crystal, space group, system, theory, lowest ω_opt(Γ) (< 0 if imaginary) [cm⁻¹]
Pt3Rh intermetallic, Pm-3m, -, GGA-PBEsol, 132.8
MoC, Cmcm, at 4 GPa, HSE12, 137.7
Ga4BiSb3, I4mm, -, HSE06+D3(BJ), 57.56
lithium azide (LiN3), R-3m, -, LDA, 137.4
MgYAu2Cd2 intermetallic, P-3m1, under biaxial strain of +0.5% in the (0001) plane, PET-MAD-S 1.6 (machine-learned potential), 45.40
Sb4AlNAs4, I-4, "ε_[110] = +0.5%, uniaxial", GGA-PBEsol, 48.91
Ba2Sr3Pd intermetallic, Immm, "-2.4% biaxial strain parallel to (001), zero out-of-plane strain", GGA-PBEsol, 29.13
CsCl-type LiPd, -, under biaxial strain of +2% in the (111) plane, GGA-PBEsol, 365.7